Calculated properties

HSE06 ΔSCF on r2SCAN+rVV10 geometries gives an N atom (in C7H12HfNO; bonded to 2 C and Hf; accepting an H bond from O) of the adsorbed product of the step O-Hf(C5H5)(NMe2)2* + H2O → O-Hf(C5H5)(NMe2)(OH)* + HNMe2 (earlier: HfCp(NMe2)3 binds at O-H and loses NMe2 as HNMe2) on hydroxylated (001) face of monoclinic-phase ZrO2 bearing 7.5 bridging OH groups per square nanometer (0.93 nm⁻² coverage) (remark: its lab check passed, but had no case like this; the product may have lower forms) an E_B(N 1s) (adsorbate-free surface E_vac = 0, calibrated to one experimental line) of 402.39 eV. rev-vdW-DF2//r2SCAN+rVV10 gives NF3 adsorbed on Si0.5Ge0.5(100) terminated by OH at every dimer Si and H at every dimer Ge, on alternating sides of the row (adsorbed as the whole molecule, 0.82 per square nanometre) (remark: not checked against measurements; one random arrangement of the alloy; at best metastable, as a reacted form is lower in r2SCAN+rVV10) an adsorption energy, defined as E(adsorbate/surface) − E(surface) − E(free adsorbate) of -0.17 eV. HSE06 on r2SCAN geometries predicts that an O atom (bonded to 2 In and 1 Ga; 3.09 Å from the defect) at interstitial H (charge +1; as a hydroxyl; nearest metals Ga at 2.4 Å, In at 2.6 Å, Ga at 2.9 Å, In at 2.9 Å and In at 3.1 Å) in amorphous In-Ga oxide (In:Ga = 2:1) (remark: such values missed their lab check; a learned potential made the glass) has a ¹⁷O quadrupole coupling C_Q (eQV_zz/h) of 5.39 MHz. r2SCAN+rVV10 predicts that wurtzite GaN alloyed with Lu at 33.3% of the cation sites ((0001) film, +3% biaxial strain, one Ga32Lu16N48 SQS, lowest-barrier unconstrained switching path found, 48 f.u.) has a volume per cation site (TS) of 26.52 Å3, a (c/a)_TS of 1.480 and a computed E_g (at the transition state) of 1.75 eV. r2SCAN + T-matrix and Boltzmann transport gives Sn on Zn's site in ZnInGaO4 (R3m) (ordered model, charge +2, no free-carrier scattering, 1e20 defects/cm³, 300 K, relaxation-time approximation) (remark: this method missed its lab check on dopants that give free carriers; the defect's scattering is probably a little low; the real, disordered material conducts heat much less well) a phonon mean free path Λ corresponding to a normalized cumulative thermal conductivity of 50% of 200 nm. r2SCAN meta-GGA gives a vacancy–Sc defect pair (V_O–Sc_Hf) in ordered Hf0.5Zr0.5O2 (Pc, No. 7) (at an O site coordinated by 2 Hf and 2 Zr (mean distance 2.19 Å), magnetic moment 1 μB in charge state 0 and 0 μB in charge state -1, metastable configuration in charge state 0) (remark: this method missed its lab check) a (-/0) charge transition level above the VBM of 3.31 eV and a (-/0) charge transition level below the CBM of 1.16 eV. HSE06 hybrid DFT gives B on Si's site next to interstitial Li in alpha-quartz SiO2 (P3221) (charge +1, spin 1/2, about C1 symmetry, nucleus: Si with 4 O at 1.59 to 1.67 Å, 1.67 Å from the atom with the most spin) (remark: the isotropic part lacks core polarization) a ²⁹Si isotropic hyperfine coupling constant of 34.5 MHz and an anisotropic ²⁹Si hyperfine constant b (A∥ = a + 2b) of -0.88 MHz. RPBE on r2SCAN geometries predicts that Nb migration by the interstitial mechanism in HfB2 (P6/mmm) (remark: not checked against measurements) has a migration barrier within the (001) plane of 1.69 eV, an activation energy for migration in three dimensions of 1.95 eV, a true interstitial energy above the ground-state configuration on a host lattice site of 0.40 eV and a diffusion barrier between interstitial sites, excluding paths that rest on a host atom's site of 1.52 eV. rev-vdW-DF2//r2SCAN+rVV10 predicts that the reaction 1/2 F2(g) → F(surface) on 23.6 F per nm² adsorbed on Ir(111) bearing a (2×2) quarter-monolayer of O in fcc hollows (1.02 nm² surface cell) (remark: r2SCAN+rVV10 missed its lab check; a rebuilt layer, which a real surface needn't reach) has a mean differential reaction energy over the range from zero to this coverage of -1.92 eV and an average ΔE of reaction over the coverage range from 15.7 per nm² to the present coverage of -1.73 eV. rev-vdW-DF2 predicts that SiI2OCH(CH3)2* dissociating to CH3CH(CH3)O* + SiI2* on Si/Ti-terminated C54 TiSi2(131) in the a < b < c axis convention (remark: not checked against measurements) has a ΔE of reaction with adsorbates at infinite separation of -0.11 eV. LAK on r2SCAN geometries gives a Ga atom (bonded to 4 O at 1.85 to 1.91 Å) in a-In–Ga–Zn–O with cation ratio In:Ga:Zn = 10:1:1 (quenched sample no. 6, free of defects) (remark: such values missed their lab check; a learned potential made the glass) a NQCC C_Q for Ga-71 of 18.0 MHz. LAK on r2SCAN geometries gives F-43m CdTe containing 4.5×10²⁰ cm⁻³ of Na_Cd defects (3.12% of Cd sites) (periodically repeated neutral impurity, at the pure host's r2SCAN+rVV10 lattice constants, SOC not included) (remark: not checked against measurements) a distance of E_F below the VB edge (undoped host, equal number of holes, jellium countercharge) of 0.125 eV. RPBE//r2SCAN+rVV10 predicts that the etch step COF2(g) → COF (on 1 In and 1 O) + F (on 2 In), with the surface's In-O parted (COF2 breaking its C-F bond) on In2O3(111) (bixbyite, Ia-3, clean surface) (1.78 nm² surface cell) (remark: not checked against measurements) has a ΔE (separated reactants → product) of -1.43 eV. r2SCAN meta-GGA gives a Zn atom (with a share of the trapped electrons; neighbours O at 1.93 and 2.05 Å; nearest metal Zn at 2.37 Å; 1.65 Å from the defect) at an O vacancy with one H 3.2 Å away (charge -1; as H on metal; the missing O was bonded to 4 Zn; the metals nearest to the vacant site are Zn at 1.5 Å, Zn at 1.6 Å, Zn at 2.0 Å, Zn at 2.7 Å and Zn at 3.2 Å) in indium zinc oxide (amorphous, 1 In per 3 Zn) (remark: such values missed their lab check; a learned potential made the glass; it may ionize in a larger cell; metals trap two of the electrons, and in HSE06 such forms are almost never as stable as charge +1; the sign means little, as η is near 1) a QCC C_Q for Zn-67 of 40.3 MHz and an asymmetry parameter η of the electric field gradient tensor of 0.93. TASK on r2SCAN geometries predicts that InN (space group P63mc) with 1.39% Ge occupancy of the In sites (4.5×10²⁰ Ge atoms per cm³) (neutral dopants on a regular lattice, r2SCAN cell of the dopant-free crystal, SOC off) (remark: not checked against measurements) has an ε_F − ε_c for rigid undoped-host bands at matched electron concentration of 1.173 eV and a Fermi-level density of states N(E_F) for the same number of electrons in rigid host bands of 9.7e+20 per eV per cm³. DFT-LDA predicts that CuInP2Se6 monolayer, CuInP2S6 structure type (P_up state at a biaxial strain of -2%, relaxed from a polar geometry) (remark: not checked against measurements; another form is lower than the polar one) has a unit cell length a of 6.177 Å, a thickness between the outermost atomic planes of 3.49 Å, a 2D polarization P_z (+z upward, normal to the layers) of 2.87 pC/m, an electrostatic potential difference (top vacuum minus bottom vacuum) of 0.324 V and a mean in-plane 2D stress, positive if tensile of -2.22 N/m. r2SCAN+rVV10 predicts that the reaction Ge-Ge + H2 → Ge-H + H-Ge of one molecule with one Ge-Ge bond in a-GeSe (for cleavage of one 2.7 Å bond chosen for its low TS energy, with attack on Ge bound to 3 Se and 1 Ge, the leaving-group Ge joined to 2 Se and 2 Ge at 101°, 113° and 127° to the cleaved bond) (remark: this method missed its lab check on reaction energies; a learned potential made the glass; other bonds change too) has a reaction free energy (25 °C, 1 bar of each gas) of 0.93 eV, a reaction free energy (400 °C, 1 bar of each gas) of 1.44 eV and a reaction free energy (900 °C, 1 bar of each gas) of 2.11 eV. optB88-vdW//rev-vdW-DF2 predicts that cleavage of Si3H8* into SiH3SiH2SiH2* + H* on a TaSi2(10-12) slab terminated by Si and pre-covered by 7.9 CH3 per nm² (surface cell area 1.53 nm²) (remark: not checked against measurements; the surface itself rearranges; the layer rearranges into a lower form than its reference; an adsorbed state may be short-lived; it may split as it lands; the layer rearranges into a higher form than its reference, and a lower one may exist; the layer has a lower arrangement that the search missed) has a ΔE of reaction with adsorbates at infinite separation of -0.27 eV. HSE06 hybrid DFT gives a Zn–Be defect pair (Zn_Al–Be_Al) in wurtzite AlN (charge -1, spin 1/2, about Cs symmetry, nucleus: N with 4 Al at 1.88 to 1.90 Å, 2.92 Å from the atom with the most spin, mean of 2 alike) a smallest-magnitude principal value of the ¹⁴N hyperfine tensor of 0.48 MHz, a ¹⁴N principal hyperfine coupling constant (middle by magnitude) of 0.52 MHz, a principal ¹⁴N hyperfine coupling constant of largest magnitude of 5.82 MHz and a core-polarization contribution to the ¹⁴N isotropic hyperfine coupling constant of -1.62 MHz. HSE06 hybrid DFT gives Ar migration by the interstitial mechanism in zinc-blende InP (F-43m) (path: the lowest for long-range travel, charge 0) (remark: a rival form or path lies close; the same calculation in r2SCAN missed its lab check) a migration volume ΔV_m = ∂E_m/∂P of 5.5 Å3, a minimum ∂E_m/∂ε_biax over orientations, (001) plane, tensile strain positive of -44 meV/%, a dE_m/dε for in-plane biaxial strain, (001) plane (ε > 0 in tension, max. over orientations) of -11 meV/%, a minimum strain derivative of the migration barrier over orientations, uniaxial stress along [110] (tensile strain positive) of -60 meV/% and a (∂E_m/∂ε)_max over orientations, uniaxial stress along [110], tension positive of 28 meV/%. PBEsol on HSE06 geometries predicts that a S–S defect pair (S_C–S_C) in 4H-CSi (4H polytype, charge +1, spin 1/2, on the hexagonal site of C and the quasi-cubic site of C, about Cs symmetry, nucleus: Si with 3 C at 1.84 to 1.86 Å and 1 S at 2.29 Å, with the most spin) (remark: the isotropic part lacks core polarization) has a ²⁹Si isotropic hyperfine coupling constant of -63.2 MHz and an anisotropic ²⁹Si hyperfine constant b (A∥ = a + 2b) of -24.3 MHz. PBEsol on rescaled r2SCAN geometries predicts that a free-standing 1.83 nm thick (100) film of TaP (I41md) (11 atomic layers) (remark: functionals differ widely on its moments) has a largest local magnetic moment on any atom of 0.00 μ_B. PBE0-D3(BJ)//ωB97X-D3(BJ) predicts that the gas-phase ion-pair formation e⁻ + La(iPr-fmd)3 → La(iPr-fmd)2⁺ + iPr-fmd⁻ + e⁻ (iPr-fmd: N,N'-diisopropylformamidinato) (remark: not checked against measurements) has a thermodynamic threshold (T = 0 K) of 6.98 eV. rev-vdW-DF2//r2SCAN+rVV10 predicts that the reaction SiH4(g) + H* → SiH3* + H2(g) (exchange with a surface group; the molecule's H atom bonds to the surface group's H atom, and the rest of the molecule stays on the surface) at a surface P atom on H-terminated In0.5Ga0.5P(001)-(2×2) (one H per dimer, 1.28 nm² cell) (remark: not checked against measurements; one random arrangement of the alloy) has an energy of reaction between isolated reactants and isolated products of -0.20 eV, a reaction energy ΔE, separated reactants → separated products, at the most favorable site found of -0.35 eV, a pre-desorption reaction energy, from separated reactants to adsorbed products of -0.24 eV and an energy required to desorb the gaseous product of 0.04 eV.